Calculated properties

Ca1 Mn1 Sn1 in P4/nmm, #129 by r²SCAN -> calculated VBM–CBM gap 0.29 eV
Ca1 Hg2 in P6/mmm, #191 by r²SCAN -> calculated VBM–CBM gap 0.00 eV
CaCu4Au in F-43m by r²SCAN -> calculated VBM–CBM gap 0.00 eV
Ba3 Pd1 Pt5 in P$\bar{3}$m1, #164 by HSE -> calculated VBM–CBM gap 0.00 eV
Zn$_{2}$P$_{2}$Se$_{6}$ (zinc phosphorus triselenide) in R$\bar{3}$, #148 by DD-r2SCANH with spin-orbit coupling -> calculated VBM–CBM gap 2.45 eV
CdS2O7 in P21 by an optimally tuned hybrid with spin-orbit coupling -> calculated VBM–CBM gap 8.60 eV
Cr2V3Se6 in R3 by HSE -> calculated VBM–CBM gap 1.22 eV
TiZnSn in P63/mmc, no spin by r²SCAN -> calculated VBM–CBM gap 0.00 eV
H2 N1 O1 Sc1 in Pmmn, #59 by r2SCAN+rVV10 -> calculated VBM–CBM gap 4.04 eV
Lu3 Rb3 S4 Te2 in P$\bar{3}$m1, #164 by r2SCAN+rVV10 -> calculated VBM–CBM gap 0.82 eV
Au1 K1 S2 in P4/mbm, #127 by DD-r2SCANH with spin-orbit coupling -> calculated VBM–CBM gap 2.40 eV
Bi2MgO6 in P42/mnm by HSE -> calculated VBM–CBM gap 1.04 eV; vs experiment: optical gap = 1.61 eV (diffuse reflectance)
orthorhombic lanthanum yttrium oxide in Pnma, #62 by HSE -> calculated VBM–CBM gap 6.34 eV
Bi1 Mn2 Na1 O6 in R3, #146 by HSE -> calculated VBM–CBM gap 2.40 eV
Ba1 I4 Mg1 in P4/nbm, #125 by HSE -> calculated VBM–CBM gap 4.49 eV
Hf2FePt in Fm-3m by r²SCAN -> calculated VBM–CBM gap 0.00 eV
Al2 Be1 O6 Ti1 in P$\bar{1}$, #2 by HSE -> calculated VBM–CBM gap 4.61 eV
stannite Cu$_{2}$HgSiTe$_{4}$ in I$\bar{4}$2m, #121 by HSEsol -> calculated VBM–CBM gap 0.87 eV
K1 Rb1 S1 in Pnma, #62 by HSE -> calculated VBM–CBM gap 3.41 eV
Ba3N2(CN2)2 in C2/m by r2SCANh -> calculated VBM–CBM gap 1.17 eV
rutile HfO2 in P42/mnm by HSE -> calculated VBM–CBM gap 5.65 eV; vs experiment: HfO2 (phase not stated): band gap = 5.8 eV (approximate)
Cd1 F6 K2 Mg1 in P4/mmm, #123 by r²SCAN -> calculated VBM–CBM gap 5.25 eV
β-calcium nitride by DD-RSH-CAM -> calculated VBM–CBM gap 2.05 eV; vs experiment: Ca3N2 (α, anti-bixbyite, Ia-3): band gap = 1.55 eV
Al1 Cl6 Lu1 in R3, #146 by r2SCAN+rVV10 -> calculated VBM–CBM gap 5.31 eV
F3 H3 O3 Y2 in P$\bar{6}$, #174 by DD-r2SCANH with spin-orbit coupling -> calculated VBM–CBM gap 9.28 eV
rock-salt LaN in Fm-3m by r2SCANh -> calculated VBM–CBM gap 0.75 eV
Mn1 S4 Y2 in Cmc2$_{1}$, #36 by r2SCAN+rVV10 -> calculated VBM–CBM gap 1.19 eV
I3 S1 Sb1 Te4 in P2$_{1}$/m, #11 by HSE -> calculated VBM–CBM gap 1.23 eV
Ag1 F2 Na1 in P6$_{3}$/mmc, #194 by HSE -> calculated VBM–CBM gap 3.48 eV
Rb2LiScCl6 in Fm-3m by HSE -> calculated VBM–CBM gap 5.36 eV
KVCl3 in P63/mmc by HSE -> calculated VBM–CBM gap 4.35 eV
CsPdF3 in I4/mcm by HSE -> calculated VBM–CBM gap 1.37 eV